DFT results

Rh3Al5 (space group P-6m2) by DFT (LDA) → formation energy -0.58 eV/atom
Rb2MgCdAs2 (space group P-4m2) by DFT-PBEsol → lowest optical phonon at the zone centre (negative if imaginary) 68.48 cm⁻¹